Computed values

Calculations on a Ga-for-In substitution next to a Zn-for-In substitution (GaIn–ZnIn) in c-In2O3 (charge 0, spin 1/2, on the In site with 6 O at a mean 2.18 Å and the In site with 6 O at a mean 2.19 Å, about C1 symmetry, nucleus: Zn with 5 O at 2.00 to 2.30 Å, part of the defect, 2.66 Å from the atom with the most spin) with hybrid DFT (HSE06) (remark: a lower, rearranged state exists) yield a zinc-67 nuclear quadrupole coupling constant (NQCC) of -17.1 MHz, an asymmetry parameter η of 0.78, a site spin magnetisation (Voronoi-cell integration) of 0.001 electrons, a N_s↑ − N_s↓ in the atom's PAW sphere of -0.004 electrons, an integrated p spin density inside the atomic PAW sphere of -0.004 electrons and an atomic d spin population ρ_d (PAW sphere) of 0.010 electrons. With PBEsol on HSE06 geometries, we obtain for a Zn-for-Al substitution next to a Zr-for-Al substitution (ZnAl–ZrAl) in corundum (Al2O3) (charge -1, spin 1/2, about C1 symmetry, nucleus: Zn with 6 O at 1.91 to 2.24 Å, part of the defect, 2.82 Å from the atom with the most spin) a zinc-67 nuclear quadrupole coupling constant (NQCC) of 17.6 MHz and a site spin magnetisation (Voronoi-cell integration) of 0.009 electrons. Calculations on a Mn-for-Ga substitution (MnGa) in InGaZnO4 (P2/m) (Ga and Zn ordered in rows, charge -1, spin 5/2, about Cs symmetry, nucleus: Zn with 4 O at 1.93 to 2.01 Å, 3.33 Å from the atom with the most spin, mean of 2 alike) with hybrid DFT (HSE06) (remark: the sign means little, as η is near 1) yield a zinc-67 nuclear quadrupole coupling constant (NQCC) of -8.96 MHz and an asymmetry parameter η of 0.93. Calculations on a Cu-for-Zn substitution next to a Na-for-Zn substitution (CuZn–NaZn) in ZnO (charge -1, spin 1/2, about Cs symmetry, nucleus: Zn with 4 O at 1.95 to 1.98 Å, 3.25 Å from the atom with the most spin, mean of 2 alike) with PBEsol on HSE06 geometries yield a zinc-67 nuclear quadrupole coupling constant (NQCC) of 2.45 MHz and a site spin magnetisation (Voronoi-cell integration) of 0.000 electrons. With DD-PBE0 on HSE06 geometries, we obtain for a Sc-for-Ga substitution next to a Zn-for-Ga substitution (ScGa–ZnGa) in GaN (charge 0, spin 1/2, about Cs symmetry, nucleus: Zn with 4 N at 1.97 to 2.22 Å, part of the defect, 2.22 Å from the atom with the most spin) a zinc-67 nuclear quadrupole coupling constant (NQCC) of 46.0 MHz and a site spin magnetisation (Voronoi-cell integration) of 0.038 electrons. Calculations on a Zn interstitial (Zn_{i}) in Ge (at the measured lattice, charge +1, spin 1/2, about Td symmetry, nucleus: Zn with 10 Ge at 2.56 to 2.88 Å, part of the defect and with the most spin) with r2SCAN on HSE06 geometries (remark: probably depends on the cell's size) yield a zinc-67 nuclear quadrupole coupling constant (NQCC) of 0.00 MHz and a site spin magnetisation (Voronoi-cell integration) of 0.231 electrons. With r2SCAN on HSE06 geometries, we obtain for a Zn-for-Sn substitution (ZnSn) in cassiterite (SnO2) (charge +1, spin 3/2, about Cs symmetry, nucleus: Zn with 3 O at 1.94 to 1.95 Å, part of the defect, 2.36 Å from the atom with the most spin) (remark: a lower, rearranged state exists) a zinc-67 nuclear quadrupole coupling constant (NQCC) of 23.0 MHz and a site spin magnetisation (Voronoi-cell integration) of 0.015 electrons.